tellurium trioxide (TeO3), chlorine on the oxygen site in a sheet, 1 in 24 / PBEsol+D3(BJ) (remark: doubtful) / work function 6.49 eV
Bi2 Sb1 Te1(10-10) surface (space group No. 166), 8.0 Å film / HISS / work function 4.50 eV
Ga1 La2 Te1(001) surface (space group No. 63), 4.4 Å film / GGA-PBEsol / work function 2.67 eV
Ag3 Al1(001) surface (space group No. 15), 9.4 Å film / GGA-PBEsol / work function 4.64 eV
Ge2 Ru3 Ta1(101) surface (space group No. 123), 11.4 Å film / DFT-LDA / work function 4.84 eV
Al3 Au1 La3 Si2(10-10) surface (space group No. 189), 18.7 Å film / HSE / work function 2.37 eV
Al1 Mg1 Pd1 Pt1(110) surface (space group No. 216), 8.7 Å film / mBEEF / work function 4.61 eV
ZrTa8Nb2 (space group C2/m), (001) surface, 14.3 Å film / MVS / work function 3.74 eV